## HF-induced Ge-Ge bond breaking in Ge(GeH3)2(OH)-GeH3 (a germanium cluster model) in water, direct mechanism with no adduct intermediate, 3 additional explicit waters, etchant concentration 1 mol/L
LC-ωPBE-D3(BJ)/SMD//B3LYP-D4 results
remark: this method missed its lab check
Gibbs free energy of the reactant complex relative to the separated reactants at 25 °C: 13.8 kJ/mol
Gibbs energy of the first transition state relative to the separated reactants (Ge-F forms, Ge-Ge breaks and 2 H transfers, 25 °C): 154.5 kJ/mol
Gibbs free energy of the intermediate (bond cleaved, new group on the central atom) relative to the separated reactants at 25 °C: 149.1 kJ/mol
G(product complex) − G(separated reactants) at 25 °C: 7.5 kJ/mol

## hydroxylated anatase TiO2(001), with 4.7 terminal OH per nm², In atom (in C2H6In; bonded to 2 C, and to 2 O of the surface) of the adsorbed product of the step O-H* + InMe3 → O-InMe2* + CH4, coverage 0.78 per nm²
r2SCAN ΔSCF on r2SCAN+rVV10 geometries results
remark: its lab check passed, but had no case like this; the real surface's full reconstruction is left out; its calibration, in a metal, may not carry over; the product may have lower forms
binding energy E_b of the indium 3d5/2 level with respect to the vacuum level of the surface without adsorbates (calibrated to one measured line): 450.00 eV

## amorphous indium gallium zinc oxide with an atomic ratio of In:Ga:Zn = 1:3:2, O atom (bonded to 1 In and 2 Ga; 2.94 Å from the defect) at interstitial H (charge -1; as H on metal; nearest metals Zn at 1.8 Å, In at 1.9 Å, Ga at 2.7 Å, In at 3.2 Å and Ga at 3.2 Å)
LAK on r2SCAN geometries results
remark: such values missed their lab check; a learned potential made the glass; usually not the lowest form at this charge
C_Q(¹⁷O): 5.20 MHz

## gas-phase dissociative electron attachment e⁻ + AlBr3(PMe3) → AlBr3⁻ + PMe3
r2SCAN-D4//ωB97X-D3(BJ) results
remark: not checked against measurements
thermochemical threshold E_th(0 K): -0.01 eV

## an isolated pair of neutral S and Xe atoms, lowest electronic state found, spin-unrestricted
scalar-relativistic r2SCAN results
⟨S²⟩ at 1.2 Å: 0.00
⟨S²⟩ at 1.3 Å: 0.00
⟨S²⟩ at 1.4 Å: 0.00
⟨S²⟩ at 1.5 Å: 0.00
⟨S²⟩ at 1.6 Å: 0.00
⟨S²⟩ at 1.8 Å: 0.00

## B20 CoSi (P2_13), vacancy on the cobalt sublattice
DFT (r2SCAN) results
remark: not checked against measurements
relaxation volume ΔV_rel: -2.6 Å³
strain derivative of the formation energy under tensile biaxial strain in the (001) plane: 49 meV/%
dE_f/dε (uniaxial stress ∥ [100], tensile ε > 0): 18 meV/%

## CH3CH2CH2CH3* → CH3CH2CH2CH2* + H* on the Si-terminated CoSi2(111) surface
rev-vdW-DF2 results
TS C···H distance (bond cleavage): 1.47 angstrom
rigid-slab imaginary frequency at the first-order saddle point, given as a positive number: 1213 cm-1
Q_ads^TS (Bader, net): -0.28 e
ZPE difference between transition state and initial state: -0.15 eV

## amorphous indium gallium zinc oxide with an atomic ratio of In:Ga:Zn = 4:2:3, H atom (neighbours Zn at 1.80 Å (which has 4 O), In at 2.04 Å (5 O); nearest O at 2.31 and 2.46 Å) at interstitial H (charge 0; as H on metal; nearest metals Zn at 1.8 Å, In at 2.0 Å, Zn at 3.1 Å, In at 3.1 Å and Zn at 3.1 Å)
LAK on r2SCAN geometries results
remark: a learned potential made the glass; the structure isn't a minimum in HSE06; this form is never the stable one in HSE06
Fermi contact term of the ¹H hyperfine interaction: 568 MHz
¹H hyperfine coupling tensor principal component (smallest in magnitude): 566 MHz
principal hyperfine parameter A_ii of ¹H (second largest in magnitude): 566 MHz
largest-magnitude principal value of the ¹H hyperfine tensor: 573 MHz

## H-terminated Ge(111) (one H per surface Ge atom), etch step (*Ge)SiHF2 + H2O(g) → *GeH + SiHF2(OH)(g) (H2O breaking the last Si-Ge back bond), 1.25 nm² supercell
HSE06-D3(BJ)//r2SCAN+rVV10 results
remark: its k-points omit Γ, so the gap may be too wide
computed E_gap (thin slab, incl. surface states, before reaction): 1.82 eV
highest occupied orbital energy of the initial slab on the absolute vacuum scale: -5.07 eV
LUMO level of the slab before the etch step (E_vac = 0): -3.26 eV
computed thin-slab bandgap (transition state, surface states included): 1.78 eV
computed HOMO–LUMO gap of the thin slab after the step (including surface states, any gaseous product removed): 1.82 eV
highest occupied energy level of the slab relative to vacuum after the reaction step and removal of any gaseous product: -4.87 eV

## Li5Ni3N3 (P-62m)
LAK results
remark: not checked against measurements
total Fermi surface area, summed over both spins: 26.5 Å⁻²
mean Fermi velocity v_F: 6.16 ×10⁵ m/s
electronic density of states at the Fermi energy, N(E_F): 0.301 states/(eV atom)

## interstitial hydrogen in amorphous indium gallium zinc oxide (In:Ga:Zn = 1:1:2), Δμ = 0 relative to ½H2, E_F = CBM, sample 5 with 162 atoms
DD-PBE0 results
remark: a learned potential made the glass; not checked against measurements
ΔE_f of the most stable configuration among the sites, q = +1: -0.58 eV
lowest formation energy over sites at charge -1, considering only hydride configurations at -1: 0.38 eV

## gas-phase reaction GaF3(NH2Me) → GaF3 + MeNH2
ωB97M(2)//PBE0-D3(BJ) results
remark: this method missed its lab check
bond strength as the dissociation enthalpy at T = 298 K: 168.3 kJ/mol

## the Σ83 (735)[11-2] symmetric tilt grain boundary in fcc Ag
DFT-PBEsol results
remark: not checked against measurements
work of separation: 1.69 J/m2

## isolated system of one neutral chromium atom and one neutral ruthenium atom, lowest potential curve found, separated-atom asymptote set to zero
scalar-relativistic CCSD(T) results
remark: not checked against measurements
two-body interaction energy at 0.3 Å separation: 7039.7 eV
two-body interaction energy at 0.35 Å separation: 4705.5 eV
two-body interaction energy at 0.4 Å separation: 3282.7 eV
two-body interaction energy at 0.45 Å separation: 2354.7 eV
two-body interaction energy at 0.5 Å separation: 1727.7 eV
two-body interaction energy at 0.6 Å separation: 973.9 eV

## regular In-O bond near the a-Al2O3/a-InGaZn4O7 interface, 2.0 Å into the amorphous InGaZn4O7 from interface 2, total charge 0, reaction: among the atoms of In-O + HF, a step that breaks In-O, Zn-F, Zn-O, Zn-O, O-H and Al-O and forms In-F, Zn-O, Zn-O, Zn-F, O-Al, Al-O and O-H
r2SCAN+rVV10 results
remark: one path at one site in one model; a more direct path may be much lower; not checked against measurements
forward reaction barrier: 0.43 eV
activation energy for the reverse reaction, E_a,r: 0.94 eV

## diamond (C), substitutional arsenic atom, ground-state configuration in each charge state
DD-r2SCAN results
relaxation volume ΔV_rel of the 0 charge state: 11.7 Å³
dE_f/dε for biaxial strain in the (001) plane, tension positive, q = 0: -610 meV/%
strain derivative of the defect formation energy for uniaxial stress along [110] (tensile strain positive), charge state 0, minimum over defect orientations: -344 meV/%
strain sensitivity of the defect formation energy under [110] uniaxial tensile stress, signed maximum over orientations (q = 0): -260 meV/%